DFT results

With r²SCAN+U, we obtain for FrAmW₂O₈ (P-1, #2) a number of 6d electrons per americium atom in filled states of 1.1, an occupied Am 6d band center relative to the valence band maximum of -4.54 eV, a number of 5f electrons per americium atom in filled states of 6.2, an occupied Am 5f band center relative to the valence band maximum of -0.57 eV, a number of 5d electrons per tungsten atom in filled states of 3.0 and an occupied W 5d band center relative to the valence band maximum of -5.37 eV.

Calculations on La₅Ga₃ (I4/mcm, #140) with DFT (r2SCAN) yield a number of 4p electrons per gallium atom in filled states of 2.2 and a DOS-weighted average of E − E_F over occupied Ga 4p states of -1.30 eV.

With DFT (r2SCAN), we obtain for Sc₅Rh₄Sn (P4/mmm, #123) a number of 5p electrons per tin atom in filled states of 3.0 and a DOS-weighted average of E − E_F over occupied Sn 5p states of -3.09 eV.

Calculations on ScRhIrGa (Pmmm) with DFT (r2SCAN) yield a number of 3d electrons per scandium atom in filled states of 1.8, a DOS-weighted average of E − E_F over occupied Sc 3d states of -3.21 eV, a number of 4d electrons per rhodium atom in filled states of 8.4, a DOS-weighted average of E − E_F over occupied Rh 4d states of -2.83 eV, a number of 5d electrons per iridium atom in filled states of 8.1 and a DOS-weighted average of E − E_F over occupied Ir 5d states of -3.04 eV.

Calculations on Mg4HfPt5 (P4/mmm) with DFT (r2SCAN) yield a number of 5d electrons per hafnium atom in filled states of 2.9, a DOS-weighted average of E − E_F over occupied Hf 5d states of -3.69 eV, a number of 5d electrons per platinum atom in filled states of 9.3 and a DOS-weighted average of E − E_F over occupied Pt 5d states of -3.56 eV.

With r²SCAN+rVV10, we obtain for Ca₃BrCl₅ (Cmmm, #65) a number of 4p electrons per bromine atom in filled states of 5.8, an occupied Br 4p band center relative to the valence band maximum of -0.85 eV, a number of 3p electrons per chlorine atom in filled states of 5.8 and an occupied Cl 3p band center relative to the valence band maximum of -1.59 eV.

With DFT (r2SCAN), we obtain for La₂RhPt (P2₁/m, #11) a number of 5d electrons per lanthanum atom in filled states of 2.1, a DOS-weighted average of E − E_F over occupied La 5d states of -2.52 eV, a number of 4f electrons per lanthanum atom in filled states of 0.2, a DOS-weighted average of E − E_F over occupied La 4f states of -2.16 eV, a number of 4d electrons per rhodium atom in filled states of 8.4 and a DOS-weighted average of E − E_F over occupied Rh 4d states of -2.16 eV.

With r²SCAN+rVV10, we obtain for Na₃La₂CeTe₆ (C2/m, #12) a number of 5s electrons per tellurium atom in filled states of 1.7, an occupied Te 5s band center relative to the valence band maximum of -10.50 eV, a number of 5p electrons per tellurium atom in filled states of 4.7 and an occupied Te 5p band center relative to the valence band maximum of -2.09 eV.